First-principles data

With r2SCAN, we obtain for B trapped at a vacancy of V in V2N [P-31m] (remark: not checked against measurements; the lowest interstitial has a host atom off its site, which may take a high barrier to reach; in the undisturbed crystal it would dissolve less, bind to vacancies more strongly and perhaps move faster) a log₁₀(N<sub>vac</sub>/N<sub>host</sub>) for a trapped B fraction of 0.5 at T = 100 °C of -4.9, a log₁₀(N<sub>vac</sub>/N<sub>host</sub>) for a trapped B fraction of 0.5 at T = 400 °C of -3.1 and a log₁₀(N<sub>vac</sub>/N<sub>host</sub>) for a trapped B fraction of 0.5 at T = 800 °C of -2.3.